Computed values

| Crystal | Space group | Case | Theory | Remark | Result |
|---|---|---|---|---|---|
| orthorhombic Cu₂GeTe₃ (copper germanium telluride) | Imm2 | (101) surface plane | BEEF-vdW, on RPBE's structures | - | ΔE_ads of H* (DFT, BEEF-vdW) 0.18 eV |
| hexagonal C₄GaZr₆ | P6₃/mmc | (0001) surface plane, slab: large | BEEF-vdW, on RPBE's structures | - | ΔE_ads of H* (DFT, BEEF-vdW) -1.26 eV |
| ScMg2Ni | Cmcm | (010) surface, slab: large | BEEF-vdW, on RPBE's structures | - | ΔE_ads of H* (DFT, BEEF-vdW) -0.68 eV; ΔE_ads of S* (DFT, BEEF-vdW) -3.27 eV; hydrogen adsorption energy minus sulfur adsorption energy with the BEEF-vdW functional 2.59 eV |
| monoclinic Hf₅N₆Ti | C2/m | (131) surface plane | BEEF-vdW, on RPBE's structures | - | ΔE_ads of H* (DFT, BEEF-vdW) -0.48 eV |
| monoclinic N₃Ti₂Zr₂ | C2/m | (31-1) surface plane | BEEF-vdW, on RPBE's structures | - | ΔE_ads of H* (DFT, BEEF-vdW) -0.79 eV |
| orthorhombic Be₂GaTi₂ | Cmmm | (001) surface plane, slab: large | BEEF-vdW, on RPBE's structures | - | ΔE_ads of H* (DFT, BEEF-vdW) -1.07 eV |
| tetragonal BaGe₂Ni₂ | I4/mmm | (001) surface plane | BEEF-vdW, on RPBE's structures | - | ΔE_ads of H* (DFT, BEEF-vdW) 0.14 eV; ΔE_ads of S* (DFT, BEEF-vdW) -1.80 eV; hydrogen adsorption energy minus sulfur adsorption energy with the BEEF-vdW functional 1.94 eV |
| tetragonal Cr₂V₃ | I4/mmm | (001) surface plane | BEEF-vdW, on RPBE's structures | - | ΔE_ads of H* (DFT, BEEF-vdW) -0.63 eV |
| orthorhombic CGaV₃ | Cmcm | (130) surface plane | BEEF-vdW, on RPBE's structures | - | ΔE_ads of H* (DFT, BEEF-vdW) -0.89 eV |
| cubic La₄Te₃Zn | Pm-3m | (100) surface plane, slab: large | BEEF-vdW, on RPBE's structures | - | ΔE_ads of H* (DFT, BEEF-vdW) -0.53 eV; ΔE_ads of S* (DFT, BEEF-vdW) -2.68 eV; hydrogen adsorption energy minus sulfur adsorption energy with the BEEF-vdW functional 2.14 eV |
| Sc5Ir4Si10 | P4/mbm | (110) surface | BEEF-vdW, on RPBE's structures | - | ΔE_ads of H* (DFT, BEEF-vdW) -0.47 eV; CO adsorption energy (BEEF-vdW) -1.46 eV; BEEF-vdW adsorption energy difference E_ads(H) − E_ads(CO) 1.00 eV |
| orthorhombic GeLuPt₂ | Cmcm | (130) surface plane | BEEF-vdW, on RPBE's structures | - | ΔE_ads of H* (DFT, BEEF-vdW) -0.34 eV |
| monoclinic GaPt₂Sr₂ | C2/c | (11-1) surface plane | BEEF-vdW, on RPBE's structures | - | ΔE_ads of H* (DFT, BEEF-vdW) -0.38 eV; CO adsorption energy (BEEF-vdW) -1.44 eV; BEEF-vdW adsorption energy difference E_ads(H) − E_ads(CO) 1.06 eV |
| cubic MnNi₇ | Fm-3m | (111) surface plane | BEEF-vdW, on RPBE's structures | - | ΔE_ads of H* (DFT, BEEF-vdW) -0.39 eV; ΔE_ads of S* (DFT, BEEF-vdW) -1.65 eV; hydrogen adsorption energy minus sulfur adsorption energy with the BEEF-vdW functional 1.26 eV |
| rhombohedral NOZr₃ | R-3 | (0001) surface plane | BEEF-vdW, on RPBE's structures | - | ΔE_ads of H* (DFT, BEEF-vdW) -0.91 eV |
| cubic MoPt₃ | Pm-3m | (111) surface plane | BEEF-vdW, on RPBE's structures | - | ΔE_ads of H* (DFT, BEEF-vdW) -0.15 eV; ΔE_ads of O* (DFT, BEEF-vdW) -1.19 eV; hydrogen adsorption energy minus oxygen adsorption energy with the BEEF-vdW functional 1.04 eV |
| hexagonal C₂GaMn₂Ti | P6₃/mmc | (0001) surface plane | BEEF-vdW, on RPBE's structures | - | ΔE_ads of H* (DFT, BEEF-vdW) -0.57 eV; ΔE_ads of N* (DFT, BEEF-vdW) -0.03 eV; hydrogen adsorption energy minus nitrogen adsorption energy with the BEEF-vdW functional -0.54 eV |
| orthorhombic Ca₂DyPd₃ | Cmmm | (010) surface plane | BEEF-vdW, on RPBE's structures | - | ΔE_ads of H* (DFT, BEEF-vdW) -0.30 eV; ΔE_ads of S* (DFT, BEEF-vdW) -2.37 eV; hydrogen adsorption energy minus sulfur adsorption energy with the BEEF-vdW functional 2.07 eV |
| orthorhombic AlMgSi | Pnma | (001) surface plane | BEEF-vdW, on RPBE's structures | - | ΔE_ads of H* (DFT, BEEF-vdW) -0.17 eV; ΔE_ads of S* (DFT, BEEF-vdW) -2.42 eV; hydrogen adsorption energy minus sulfur adsorption energy with the BEEF-vdW functional 2.25 eV |
| TiPdSi | Pnma | (210) surface | BEEF-vdW, on RPBE's structures | - | ΔE_ads of H* (DFT, BEEF-vdW) -0.33 eV; ΔE_ads of S* (DFT, BEEF-vdW) -2.17 eV; hydrogen adsorption energy minus sulfur adsorption energy with the BEEF-vdW functional 1.84 eV |
| Ru2IrO6 | P321 | (11-21) surface | BEEF-vdW, on RPBE's structures | - | ΔE_ads of H* (DFT, BEEF-vdW) -1.15 eV; ΔE_ads of S* (DFT, BEEF-vdW) -0.33 eV; hydrogen adsorption energy minus sulfur adsorption energy with the BEEF-vdW functional -0.82 eV |
| hexagonal Al₃HoPd₂ | P6/mmm | (10-10) surface plane | BEEF-vdW, on RPBE's structures | - | ΔE_ads of H* (DFT, BEEF-vdW) -0.53 eV; CO adsorption energy (BEEF-vdW) -1.52 eV; BEEF-vdW adsorption energy difference E_ads(H) − E_ads(CO) 0.99 eV |
| monoclinic Fe₅Ni₇ | C2/m | (312) surface plane | BEEF-vdW, on RPBE's structures | - | ΔE_ads of H* (DFT, BEEF-vdW) -0.16 eV |
| tetragonal Si₂Ti₃ | P4/mbm | (001) surface plane, slab: large | BEEF-vdW, on RPBE's structures | - | ΔE_ads of H* (DFT, BEEF-vdW) -1.04 eV |
| tetragonal Ag₅Au₄ | I4/mmm | (301) surface plane | BEEF-vdW, on RPBE's structures | - | ΔE_ads of H* (DFT, BEEF-vdW) 0.33 eV; OOH adsorption energy (BEEF-vdW) 3.84 eV; BEEF-vdW adsorption energy difference E_ads(H) − E_ads(OOH) -3.51 eV |
| tetragonal AuCu₂Th₂ | P4/mbm | (201) surface plane | BEEF-vdW, on RPBE's structures | - | ΔE_ads of H* (DFT, BEEF-vdW) -0.64 eV; CO adsorption energy (BEEF-vdW) -1.81 eV; BEEF-vdW adsorption energy difference E_ads(H) − E_ads(CO) 1.18 eV |
| NaZnGe | Imm2 | (010) surface, slab: large | BEEF-vdW, on RPBE's structures | relaxed again to a volume 11% larger than its try's | ΔE_ads of H* (DFT, BEEF-vdW) -0.19 eV |